| Compound | Symmetry | System | Method | Remark | Result |
|---|---|---|---|---|---|
| M-fergusonite LuNbO4 | - | Ru_Nb, dopant: Ru, 25% | PBEsol+DMFT | - | max. long-lived d moment (PM state) 0.866 μ_B; largest instantaneous d-shell moment m_inst 1.611 μ_B |
| Ge6 Se5 Te1 | Cm | - | PBE0@PBE | - | calculated energy gap 1.25 eV |
| Cd1 Pb1 Sn1 Te3 | Imm2 | (100) facet, slab thickness = 6.6 Å | HSE06 | doubtful | electronic density of states near the Fermi level (within about 0.2 eV) 0.221 states/eV per atom |
| Cu3 Sn1 | P63/mmc | (11-20) facet, slab thickness = 11.0 Å | HSE06 | doubtful: it includes the strain energy of another functional's geometry | surface energy 1.16 J m⁻² |
| Ni1 Ru1 Sc2 | Fm-3m | - | HSE06 | - | electronic density of states near the Fermi level (within about 0.4 eV) 0.325 states/eV per atom |
| Au5Cu | Amm2 | (010) surface, 8.5 Å film | BEEF-vdW | - | E_vac − EF 5.18 eV |
| P2 Ru2 Tb1 | I4/mmm | - | r2SCAN | - | magnetic moment 1.22 μB per atom |
| Ga7P6As | R3m | neutral Cu interstitial, 42-atom cell, from the pure elements | PET-MAD-S 1.6 (machine-learned potential) | - | formation energy 1.55 eV |
| BaVNiP2 | I-4m2 | - | r2SCAN | - | atomic volume 19.5 Å^3/atom |
| Pt1 Ru1 | P4/nmm | neutral V_Pt, 36-atom simulation cell, Ru-rich chemical potentials | r2SCAN | doubtful | formation energy 1.51 eV |
| N5 Nb1 Y4 | I4 | - | r2SCAN | - | electronic density of states near the Fermi level (within about 0.2 eV) 0.282 states/eV per atom |
| Co2 Ir1 Nb1 | P4/mmm | neutral V_Co, 32-site supercell | r2SCAN | - | average outward displacement of the defect's nearest neighbors -0.006 Å; maximum host-atom displacement 0.076 Å |